First-principles data

With DFT (r2SCAN), we obtain for triclinic MnGaO₃ (P1̄, no. 2) a bulk modulus of 200 GPa.
With QSGW, we obtain for trigonal BeCHF₂ (P3̄m1, no. 164) a computed band gap of 7.32 eV.
With r²SCAN+rVV10, we obtain for monoclinic Tl₃NdSe₃ (P2₁/m, no. 11) an energy of formation of -1.07 eV per atom.
With DFT (r2SCAN), we obtain for the rhombohedral Al₂GeSe(0001) surface (R3̄m, no. 166) a surface energy of 0.03 J/m².
With DFT (r2SCAN), we obtain for trigonal MoAlSi (P3₂12, no. 153) an energy of formation of -0.41 eV per atom.
With DFT (r2SCAN), we obtain for InAlS2 (C2/c) a density of 3.36 g/cm³, an energy above competing phases of 67 meV/atom and a cohesive energy of 3.92 eV/atom.
With DFT (r2SCAN), we obtain for tetragonal NiRh (I4₁/amd, no. 141) a net moment of 0.83 μB per atom.
Calculations on orthorhombic Cs₃Pd₆Se₈ (Amm2, no. 38) with DFT (r2SCAN) yield an energy of formation of -0.73 eV per atom.
With DFT (r2SCAN), we obtain for cubic Sr₃S₂F₂ (I2₁3, no. 199) a volume of 26.4 Å³ per atom.
Calculations on the orthorhombic SrPb₂Bi(061) surface (Cmcm, no. 63) with r²SCAN+rVV10 (remark: perhaps lowered by a distortion) yield a surface energy of 0.44 J/m².
Calculations on the hexagonal Hf₂SiC(101̄0) surface (P6₃/mmc, no. 194) with DFT (r2SCAN) yield a surface energy of 1.88 J/m².
Calculations on tetragonal NaMn₃Ir₂As (P4/nmm, no. 129) with r²SCAN, for its lowest face yield a surface energy of 0.25 J/m² and a work function of 1.99 eV.
With DFT (r2SCAN), we obtain for triclinic K₃IrO₅ (P1, no. 1) a shear modulus of 14 GPa and a Young's modulus of 36 GPa.
With r²SCAN+rVV10, we obtain for cubic Ti₂VW (Fm3̄m, no. 225) a bulk modulus of 168 GPa.
Calculations on CsLa4Ni9ZnGe10 (Cc) with DFT (r2SCAN) yield a volume of 18.7 Å³ per atom.
With evGW0, we obtain for MgAl₂O₄ spinel a computed band gap of 9.10 eV.